Simulation summary

1. InGaO₃ in R-3, (10-11) slab, top layer O, then Ga: r2SCAN occupied surface-state energy relative to the VBM 0.63 eV, average surface stress (f_xx + f_yy)/2 (positive in tension) 0.4 N/m
2. Mg₄MnTe₄Se in I-4, (110) slab, top layer a half-occupied layer of Te, then Mg, from the bulk band edges: r²SCAN+rVV10 electron affinity (EA) 3.54 eV
3. Sr₂BN₂F in Pnma, vacant nitrogen site, on the 4c site with fractional coordinates (0.32, 0.25, 0.73): DD-RSH-CAM (remark: further charges may be stable) (+1/0) defect level above the top of the valence band 4.07 eV, (+1/0) defect level below the bottom of the conduction band 0.94 eV, (0/−1) defect level above the top of the valence band 4.43 eV, (0/−1) defect level below the bottom of the conduction band 0.57 eV
4. Ba₂TiS₄ in P2₁/m, aluminum atom occupying a titanium lattice site: r²SCAN+rVV10 with HSE06 band edges no. of unpaired electrons for defect charge +1 0.00, no. of unpaired electrons for defect charge 0 1, no. of unpaired electrons for defect charge -1 0.00
5. TiAu₂ in I4/mmm, (101) slab, top layer a half-occupied layer of Ti, then Au: r2SCAN surface formation energy 1.78 J/m²
6. V2GeC in P63/mmc, neutral Ge vacancy, Ge-rich: r2SCAN energy of formation with atoms fixed at their unrelaxed positions 1.34 eV, change in total magnetic moment 0.0 μB
7. trirutile CoSb₂O₆, neutral vacant cobalt site, Co-rich: r²SCAN+U formation enthalpy 5.43 eV
8. Y₂(CO₃)₃ in I2₁3, vacant oxygen site, on the 12b lattice site at 0.48, 0, 0.25: r²SCAN with HSE06 band edges (−1/−2) defect level above the top of the valence band 6.99 eV, (−1/−2) defect level below the bottom of the conduction band 0.74 eV
9. YCu₄Au in F-43m, (100) slab, top layer a half-occupied layer of Au, then 2 Cu: r2SCAN surface formation energy 1.53 J/m²
10. anti-Ruddlesden-Popper Sr₄P₂O in I4/mmm, (101) slab, top layer SrO, then Sr, from the bulk band edges: r²SCAN+rVV10 electron affinity (EA) 0.93 eV
11. GaPSeS3 in P1, S vacancy, site 1a at 0.36 0.86 0.26: r²SCAN with HSE06 band edges (remark: further charges may be stable) ZPL position for hole capture by a center of charge -1 2.19 eV, reorganisation energy λ for hole capture by a centre of charge -1 0.56 eV, mean phonon energy of the q → q + 1 hole-capture transition with q = -1 27 meV, lower bound on the HR factor for hole capture at charge -1 21.2, classical barrier height E_b for nonradiative h⁺ capture at q = -1 1.18 eV, peak photon energy emitted if hole capture by the -1 charge state is radiative 1.63 eV
12. HfZrO₄ in Pc, tungsten atom occupying a hafnium lattice site complexed with a gallium atom occupying a hafnium lattice site, chemically ordered alloy: HSE06 (remark: a level of Ga_Hf–W_Hf may be missing) binding energy E_b (E_F = E_v + E_g/2, positive = bound) 0.69 eV, binding energy E_b (neutral pair from neutral constituents, positive = bound) 3.00 eV
13. tetragonal SrHfO3 in I4/mcm, (100) surface, ending in O over SrHfO: r2SCAN perpendicular relaxation of the outermost oxygen atoms away from the slab's central plane -0.17 Å
14. Y₂WO₆ in P2₁2₁2₁, (011) slab, top layer a half-occupied layer of O, then O, from the bulk band edges: HSE06 ionization potential (IP) 7.25 eV
15. BiMg₂O₂(PO₄) in Pnma, vacant bismuth site: r²SCAN with HSE06 band edges (−2/−3) defect level above the top of the valence band 3.14 eV, (−2/−3) defect level below the bottom of the conduction band 1.94 eV
16. beta-BiF₃, (001) slab, top layer 2 F, then F: r2SCAN surface formation energy 0.45 J/m²
17. SrBi₂B₄O₁₀ in P-1, (001) slab, top layer O, then O and BiO, from the bulk band edges: r2SCAN electron affinity (EA) 1.87 eV
18. LiZr₂(AsO₄)₃ in R-3c, (10-14) slab, top layer O, then ZrO: r2SCAN occupied surface-state energy relative to the VBM 0.13 eV, depth of empty surface states below the conduction band minimum 0.21 eV, average surface stress (f_xx + f_yy)/2 (positive in tension) -0.3 N/m
19. Cs₂MnSnTe₄ in Fddd, (010) slab, top layer 2 Te, then Cs₂MnSn, from the bulk band edges: r²SCAN+rVV10 electron affinity (EA) 3.93 eV
20. Pr(HF)(BF₄)₂F in P2₁/m, (10-1) slab, top layer F (out of 4 F), then F (out of F₂B), H, FB (out of F₂B), 3 F (out of 4 F) and FB: r2SCAN surface formation energy 0.37 J/m²
21. 2H-MoS2 in P63/mmc, O on S's site next to Ti on Mo's site: HSE06 (remark: shallow levels aren't counted) highest stable charge state 0 e, lowest stable charge state q_min -2 e
22. δ-Cr, (100) slab, top layer a half-occupied layer of Cr, then 3 Cr: r2SCAN perpendicular relaxation of the outermost chromium atoms away from the slab's central plane -0.17 Å
23. BaSnSi3O9 in P-6c2, Al on Sn's site: r²SCAN with HSE06 band edges (remark: further charges may be stable) zero-phonon line energy E_ZPL for capture of an electron by the defect with charge 0 3.92 eV, relaxation energy for electron capture in charge state 0 1.33 eV, mean energy of the phonons coupled to electron capture by a center of charge 0 82 meV, lower bound on the Huang–Rhys factor S for electron capture in charge state 0 16.3, classical barrier for nonradiative electron capture in the 0 charge state 1.25 eV, peak emission energy E_em for electron capture at charge 0 (if radiative) 2.58 eV
24. GaSeCl in Pmn2₁: r²SCAN+rVV10 energy above the hull (EAH) 0.0 meV per atom, cohesive energy of the solid 3.38 eV atom⁻¹, mass density 3.98 g/cm^3; vs experiment: GaSeCl (phase not stated): density = 3.54 g/cm³
25. BaMgNiF₆ in P-31c, (10-10) slab, top layer Ni (out of MgNi), then a half-occupied layer of F, a half-occupied layer of F, Mg (out of MgNi) and Ba₂F₄: r²SCAN+U calculated surface band gap 3.85 eV
26. PdBe₅ in F-43m, (111) slab, top layer 3 Be, then Pd: r2SCAN vacuum work function 4.91 eV
27. SrCaTe₂ in R-3m, (10-17) slab, top layer a half-occupied layer of Sr, then Te, from the bulk band edges: r²SCAN+rVV10 electron affinity (EA) 2.36 eV
28. Cu₂InAlTe₄ in I-42m, tin atom occupying an indium lattice site: r²SCAN+rVV10 with HSE06 band edges spectral width of the emission at T = 300 K (h⁺ capture, initial q = 0) 0.21 eV
29. AlTaO₄ in C2/m, hydrogen interstitial: HSE06 (+1/−1) defect level above the top of the valence band 4.51 eV, (+1/−1) defect level below the bottom of the conduction band 1.23 eV
30. ZnInGeAs₃ in Cm, cerium atom occupying an indium lattice site: r²SCAN+rVV10 with HSE06 band edges no. of unpaired electrons for defect charge 0 1
31. rhombohedral Ca3SiO5 in R3m, O vacancy, site 3a at 0 0 0.94: HSE06 (remark: further charges may be stable; The perfect crystal gains by a distortion that a defect or a carrier set off in another calculation, so it is probably unstable at 0 K, and these numbers are for the undistorted form) (+2/+1) defect level above the top of the valence band 3.27 eV, (+2/+1) defect level below the bottom of the conduction band 1.55 eV, (+1/0) defect level above the top of the valence band 4.35 eV, (+1/0) defect level below the bottom of the conduction band 0.47 eV
32. Y₂Pd in Pnma, (100) slab, top layer a half-occupied layer of Y, then Y: r2SCAN vacuum work function 2.75 eV